{"compound": "monoclinic hafnia", "space_group": "P21/c, no. 14", "system": "Hf-site Zr (Zr_Hf), ground-state structure at each charge state q", "method": "DD-r²SCAN", "remark": "the supercell may bias an open shell's anisotropy; not checked against measurements", "lowest principal value of the defect elastic dipole, q = -1, Fermi energy at the valence-band maximum (expansion positive) [eV]": 1.3, "median eigenvalue of Pij for q = -1 and EF = Ev (positive = lattice expansion) [eV]": 2.8, "largest eigenvalue of the defect force-dipole tensor at charge -1, with the Fermi level at the valence band edge (positive when the defect expands the lattice) [eV]": 10.2}
{"compound": "4H-silicon carbide", "system": "C-site S (S_C), ground-state structure at each charge state q", "method": "DD-r²SCAN", "remark": "not checked against measurements", "lowest principal value of the defect elastic dipole, q = +1, Fermi energy at the valence-band maximum (expansion positive) [eV]": 11.3, "median eigenvalue of Pij for q = +1 and EF = Ev (positive = lattice expansion) [eV]": 15.9, "largest eigenvalue of the defect force-dipole tensor at charge +1, with the Fermi level at the valence band edge (positive when the defect expands the lattice) [eV]": 17.5}